Ir1 Si3 Y1(100) slab (I4mm, No. 107), 6.2 Å film
functional: HSE
electronic density of states near the Fermi level (within about 0.2 eV): 0.263 states/eV per atom

Hf2 Mg1 Ni2, (100)-oriented film, about 7 Å thick (on the ordered crystal's own axes), with Sc for the outermost Hf
functional: rev-vdW-DF2
work function: 3.75 eV

AuSnSb (F-43m), neutral Cu interstitial, 24-atom cell, from the pure elements
functional: PET-MAD-S 1.6 (machine-learned potential)
defect formation enthalpy ΔHf: 1.25 eV

Si8 Ta2 Ti1 Zr1 (Pmm2, No. 25), Mn_{Ti} center, 1 in 4
functional: r²SCAN
electronic density of states near the Fermi level (within about 0.4 eV): 0.351 states/eV per atom
spin polarization near the Fermi level: -3.19 %
cell spin magnetic moment: 3.681 μB
largest on-site spin moment: 3.239 μB

Hg2 S1 Te5 Zn4 (P1, No. 1), Al_{Zn} center (site 4 of 4), 1 in 12
functional: HSE
substitution energy: 0.72 eV

Mo5 Ta1 (P-3m1, No. 164)
functional: r²SCAN
length of lattice vector a: 4.493 angstrom
cell parameter along the c axis: 5.481 angstrom
calculated density: 11.45 g/cm³
average nearest-neighbor distance: 2.733 angstrom
shortest interatomic distance: 2.730 angstrom

Ga1 Pt1 S1 (P2₁, No. 4)
functional: LDA
calculated Eg: 0.20 eV

Nb7Ru (I4/mmm)
functional: HSE12s
electronic density of states near the Fermi level (within about 0.2 eV): 0.738 states/eV per atom

Ca7 Sr1 (Fm-3m, No. 225), Na_{Sr} center, 1 in 4
functional: MACE-MPA-0 (machine-learned potential)
substitution energy: 0.14 eV

Fe1 Ni1 Ti4 (P4/mmm, No. 123)
functional: GGA-PBEsol
mean atomic volume: 13.9 Å³/atom

cubic Y2O3 (Ia-3), Ta substituting for Y (site 1 of 2), 1 in 16
functional: LDA
remark: doubtful: the moment doesn't fit the electron count, so bands are partly filled on this k-mesh
cell spin magnetic moment: 0.780 μB
largest on-site spin moment: 0.625 μB

Mg1 Sb2 Sr2(100) slab (Cmc2₁, No. 36), 7.1 Å film
functional: GGA-PBEsol
surface energy γ: 0.83 J m⁻²

InSb-IV (Cmcm)
functional: HSEsol
remark: doubtful
electronic density of states near the Fermi level (within about 0.4 eV): 0.279 states/eV per atom

S5 Se3 V2 W2 (P3m1, No. 156)
functional: rev-vdW-DF2
electronic density of states near the Fermi level (within about 0.4 eV): 0.284 states/eV per atom
spin polarization near the Fermi level: -21.48 %
largest on-site spin moment: 0.781 μB

Fe2 Mn1 Ni1(100) slab (I4/mmm, No. 139), 5.2 Å film
functional: r²SCAN
net magnetic moment μ: 2.54 μB/atom

C6 Ge1 Si5 Sn2 (P1, No. 1), neutral Geᵢ center, 28-atom cell
functional: r²SCAN
maximum atomic displacement in the host lattice: 0.960 angstrom

La1 O4 Sr1(010) slab (Cm, No. 8), 4.1 Å film
functional: HSE
work function: 5.02 eV

WRuNi2 (I4/mmm)
functional: r²SCAN
mean atomic volume: 12.5 Å³/atom

Zr3GaN (Cmcm), (110) surface, 12.9 Å film
functional: HSE
calculated Eg: 0.00 eV

YRh2Sn (P4/mmm), neutral Sn vacancy, 32-atom cell, from the pure elements
functional: SG4
remark: doubtful: it includes the strain energy of another functional's geometry
defect formation enthalpy ΔHf: 2.23 eV

In1 Pd2(110) slab (C2/m, No. 12), 11.1 Å film
functional: BLYP
remark: doubtful: it includes the strain energy of another functional's geometry
surface energy γ: 0.78 J m⁻²

Ir8 S9 Te3 (P1, No. 1)
functional: r2SCAN-L
remark: doubtful: it includes the strain energy of another functional's geometry
formation energy referenced to the Pbcn phases of Ir₂S₃ and Ir₂Te₃: 122.1 meV/atom

Ag3 Au1 S4 Sn2 Te2 (P1, No. 1)
functional: GGA-PBEsol
calculated density: 6.060 g/cm³
average nearest-neighbor distance: 2.453 angstrom
length of lattice vector a: 6.964 angstrom
lattice parameter b: 7.082 angstrom
cell parameter along the c axis: 7.146 angstrom
average distance between Ag and its 4 nearest neighbours: 2.588 angstrom

CoPdSn2 (P-3m1), (10-10) surface, 6.8 Å film
functional: BLYP
calculated Eg: 0.00 eV

Ir1 Ru1 Si2 Y1 (I-4m2, No. 119), neutral V_{Ru} center, 25-atom cell, from the pure elements
functional: rev-vdW-DF2
remark: doubtful: it includes the strain energy of another functional's geometry
defect formation enthalpy ΔHf: 1.99 eV

Cs2AgAuCl6 (I4/mmm), (100) surface, 14.4 Å film
functional: HSE
calculated smallest valence-to-conduction band gap at the same k-point: 2.161 eV

MgNi4P2 (P42/mnm), neutral P-on-Ni antisite, 28-atom cell
functional: r²SCAN
mean radial displacement of the defect's first coordination shell (positive outward): 0.086 angstrom
maximum atomic displacement in the host lattice: 0.100 angstrom

Ni8 Si2 Zn1(001) slab (Immm, No. 71), 10.6 Å film
functional: GGA-PBEsol
surface energy γ: 2.58 J m⁻²

YNiZn3 (P21/m), (100) surface, 12.1 Å film
functional: HISS
calculated Eg: 0.00 eV

S3 Sn1 Te1 V1 (P3m1, No. 156), neutral Vac_{Sn} center, 24-atom cell, from the pure elements
functional: r²SCAN
remark: doubtful: it includes the strain energy of another functional's geometry
defect formation enthalpy ΔHf: 5.44 eV

CrB-type ScGa(100) slab, 4.0 Å film
functional: LDA
remark: doubtful: it includes the strain energy of another functional's geometry
surface energy γ: 1.66 J m⁻²

corundum-type Ti2O3 (R-3c)
functional: r2SCAN+D3(BJ)-ATM
electronic density of states near the Fermi level (within about 0.4 eV): 0.536 states/eV per atom